First-principles data

Co$_3$NiCu$_3$ (space group #160) / r2SCAN / formation enthalpy: 0.07 eV atom⁻¹